Computed values

crystal; symmetry; system; theory; remark; result
Si dangling bond (backed by two C and one N) with added SH near the interface of nitrided SiO2 on 4H-SiC(11-20); -; 0.7 Å into the 4H-SiC from interface 2; HISS; "one site in one model; the site was built around H, so may be tight; a lower structure may be missing; not checked against measurements"; "passivation reaction energy (negative if exothermic) exchanging atoms with orthorhombic S8 and H2 molecules (Fermi level at mid-gap of 4H-SiC) -1.51 eV; ΔEr of passivation by H2S releasing 1/2 H2 (ΔEr < 0 exothermic), EF = midgap of 4H-SiC -1.01 eV"
fragmentation of surface-bound SiF3N(CH3)2 into N(CH3)2 and SiF3 adsorbates on NiSi(010) (Ni and Si in the terminating layer, unit cell edges b < a < c); -; -; r²SCAN+rVV10//rev-vdW-DF2; not checked against measurements; reaction energy for separately adsorbed reactants and products -0.75 eV
polar orthorhombic HfO2; No. 29; substitutional zirconium impurity at the hafnium site, charge -1, spin 1/2, about C1 symmetry, nucleus: Zr with 7 O at 2.10 to 2.29 Å, part of the defect and with the most spin; HSE; "hardly checked against measurements for such a metal; the electron may be partly the host's own; the orbital term is left out, and may be large; the isotropic part lacks core polarization"; anisotropic component (A∥ − A_iso)/2 of the ⁹¹Zr hyperfine tensor -19.0 MHz
diamond cubic Si; Fd-3m; Zn on Si's site next to interstitial Ni, charge -1, spin 1/2, about Cs symmetry, nucleus: Ni with 5 Si at 2.30 to 2.34 Å and 1 Zn at 2.38 Å, part of the defect and with the most spin; HSE; "transition-metal guests' couplings missed their lab check; much of the isotropic part may be the PAW potential's error; the orbital term is left out, and may be large"; "principal component of A(⁶¹Ni) with the smallest absolute value 12.3 MHz; nickel-61 hyperfine interaction tensor eigenvalue of second-largest magnitude 16.6 MHz; largest-magnitude principal value of the ⁶¹Ni hyperfine tensor 133 MHz; core-polarization component of the isotropic ⁶¹Ni HFCC 39.5 MHz"
ZnO (wurtzite), Na content 8.33% and B content 8.33% of cation sites; -; stress-free, one quasi-random Zn40Na4B4O48 cell; r²SCAN+rVV10; not checked against measurements; longitudinal acoustic velocity along c (open circuit) 6.16 km s⁻¹
one Ar atom on defective freestanding ML 1H-WSe2 (single Se vacancy in the top plane); -; -; transition-state theory on rev-vdW-DF2 on r²SCAN+rVV10 geometries; "not checked against measurements; bonds of the sheet break open; new bonds form within the sheet; rough, by a factor of ten or more; no tunnelling"; "log10 of the through-sheet barrier-crossing rate (s⁻¹ per pore, from the gas phase at 1 bar, 25 °C) -140.9; log10 of the through-sheet barrier-crossing rate (s⁻¹ per pore, from the gas phase at 1 bar, 400 °C) -59.1"
reaction Al(iPr-amd)(C2H5)2* → Al(iPr-amd)(C2H5)* + C2H5* on Al/Cu-terminated η2-CuAl(001) (axes b < c < a); -; iPr-amd: N,N'-diisopropylacetamidinate; harmonic transition-state theory on optB88-vdW//rev-vdW-DF2; "the same calculation in rev-vdW-DF2 missed its lab check on barriers; the barrier may be too low, as DFT didn't follow the whole path"; "log₁₀ of the forward rate constant kf (s⁻¹) at 200 °C 10.8; log₁₀ of the forward rate constant kf (s⁻¹) at 300 °C 11.4; log₁₀ of the forward rate constant kf (s⁻¹) at 400 °C 11.7; common logarithm of the rate constant of the back reaction in s⁻¹ per site, at 300 °C and unit coverages 0.4; log10 of the probability of reaction per surface impingement from the gas at 300 °C 0.0"
Sb2Te3; -; recoiling Sb atom, tetradymite structure, bonded to 6 Te, 140-atom cell at 0 K, at r2SCAN+rVV10's lattice, kicked along [-1 0.39 0.61 0.14], 19° from pointing at a bonded neighbour, on a line that passes 1.0 Å from the Te atom 2.8 Å ahead; r²SCAN molecular dynamics; -; "maximum displacement of the primary knock-on atom after a recoil of 18.8 eV 4.02 Å; maximum displacement of the primary knock-on atom after a recoil of 20.6 eV 4.27 Å; maximum displacement of the primary knock-on atom after a recoil of 24.8 eV 4.80 Å; maximum displacement of the primary knock-on atom after a recoil of 27.1 eV 5.67 Å; maximum displacement of the primary knock-on atom after a recoil of 29.7 eV 5.92 Å"